First-principles data

When the reaction Ru(acac)2(CO)2 → Ru(acac)2(CO)* + CO* (Ru(acac)2(CO)2 = bis(acetylacetonato)dicarbonylruthenium) at a full inhibitor layer of (dimethylamino)trimethylsilane (bound by SiMe3(NMe2) → SiC5H14N* + ½ H2; 1.9 per nm²) on clean Ru(0001) surface (supercell area 1.57 nm², p_gas = 10 Pa) is calculated with transition-state theory on rev-vdW-DF2//r2SCAN+rVV10 (remark: not checked against measurements; a lower path may exist; from a constrained structure, not a true saddle; the inhibitors move aside, over an unknown barrier; the product can fall back, so it assumes a further step that takes 1 s; the top may be a constrained point on the way into the layer; with estimated vibrations), the log₁₀ of the net reaction rate per surface site (s⁻¹) at 150 °C, side reactions ignored is -6.6, the log₁₀ of the net reaction rate per surface site (s⁻¹) at 250 °C, side reactions ignored is -6.8 and the log₁₀ of the net reaction rate per surface site (s⁻¹) at 350 °C, side reactions ignored is -8.2.
When a free-standing brookite TiO₂(001) slab with 6 cation layers (orientation given for a 9.2 × 5.4 × 5.1 Å bulk cell, top and bottom each with 2 × (O exchanged for 2 F) per 50 Å²) is calculated with r2SCAN+rVV10 (remark: not checked against measurements), the diagonal component of the surface stress tensor along the 5.44 Å cell edge (tension positive) is 0.73 N/m, the surface stress perpendicular to the 5.44 Å cell edge (tensile positive) is 0.22 N/m and the absolute value of the shear surface stress τxy with x parallel to the 5.44 Å lattice vector is 0.02 N/m.
We ran ωB97M-V//ωB97X-D3(BJ) on gaseous ClF4 (name: chlorine tetrafluoride) and found that its change in cation energy upon geometry optimization from the neutral structure is -1.76 eV and its E(anion, optimized) − E(anion, neutral geometry) is -1.40 eV.
When Yb-doped monoclinic Hf₀.₅Zr₀.₅O₂ (P21/c) with Yb on 12.5% of cation sites and charge-compensating vacancies on 3.12% of O sites (zero stress, one Hf₁₄Zr₁₄Yb₄O₆₂ special quasirandom structure (SQS)) is calculated with DFT-PBEsol, the εr^S (static, mean) is 18.4, the ε_min^S (static, smallest principal value) is 15.6, the intermediate principal low-frequency dielectric constant at constant strain, ionic plus electronic is 18.9 and the highest principal static relative permittivity at constant strain is 20.6.
When a Zn atom (bonded to 3 O at 1.86 to 1.91 Å; 0.9 Å into the amorphous InGaZnO4 from the interface) in a stack of amorphous SiO2 on amorphous InGaZnO4 (model 2) is calculated with r2SCAN ΔSCF on HSE06 geometries (remark: atoms' shifts narrowly missed their lab check; one small model of the interface), the ΔBE(Zn 2p) vs. the amorphous InGaZnO₄ interior mean is 1.26 eV.
We ran RPBE on the Σ13 (31-40)[0001] symmetric tilt grain boundary in hcp Zr (remark: not checked against measurements; the work of separation may be too high; may not be converged; may depend on the cell's size; the boundary is a wide layer) and found that its work of separation per unit area is 2.82 J m⁻².
We ran PBEsol + dilute-defect thermodynamics with r2SCAN vibrations on a Nb_Al center in tetragonal Al₃Nb in I4/mmm (Strukturbericht D022, Wyckoff position of multiplicity 4, point symmetry -4m2) (remark: not checked against measurements) and found that its log10 of the equilibrium defect concentration per lattice site at 400 °C in the stoichiometric crystal is -16.7, its log₁₀ of the thermal-equilibrium defect concentration per lattice site at 400 °C for an 0.2 at.% Al excess is -29.8 and its log₁₀ of the thermal-equilibrium defect concentration per lattice site at 400 °C for an 0.2 at.% Nb excess is -6.8.
We ran DFT (r2SCAN) on one impact of a neutral 50 eV Ar atom on Si(100)-(2×1):F with one F per dimer Si atom (incident along the normal, on a line that passes 1.31 Å from Si 2.5 Å below the top and 0.63 Å from Si 3.9 Å below the top, slab at 0 K, at the moment of the greatest force on the projectile) (remark: not checked against measurements; one trajectory, not a mean) and found that its relative potential energy (reference: substrate at rest, projectile far from the surface) is 23.48 eV.
We ran ωB97X-D3(BJ) on gaseous SeCl(SH)⁻ (doublet, anion of: chloro(sulfanyl)selenium) and found that its Hirshfeld partial charge on selenium is -0.18 e, its Hirshfeld partial charge on chlorine is -0.60 e, its net charge on the sulfhydryl group from Hirshfeld population analysis is -0.21 e, its Hirshfeld spin density on Se is 0.65, its Hirshfeld spin density on Cl is 0.18 and its Hirshfeld spin population on the sulfanyl ligand is 0.17.
When a Si DB with three Si nearest neighbours near the interface of Si(001)/SiO₂/Al₂O₃ (interface 4 (lower Si(001) face in contact with SiO₂), 0.7 Å into the Si) is calculated with hybrid DFT (HSE06) (remark: one site in one model), the net spin magnetic moment in charge state -1 is 0.00 Bohr magnetons, the distance from the Si atom to its nearest bonded neighbour, Si, charge state -1 is 2.366 Å and the Q(Si) from IAO analysis, charge state -1 is -0.32 e.
When Si substituting for Al at the metastable form of the Σ5 (310)[001] symmetric tilt grain boundary in θ-CuAl2 (substituting for Al 2.5 Å from the boundary plane, one solute atom per 0.91 nm²) is calculated with DFT (r2SCAN) (remark: not checked against measurements), the segregation energy from substitutional solution in the CuAl₂ bulk (negative when the solute is bound) is -0.32 eV.
We ran DFT (r2SCAN) on an Y_Hf center in orthorhombic ordered Hf₀.₅Zr₀.₅O₂ in Cmmm and found that its Bader charge on Y for defect charge state q = -1 is 2.26 e.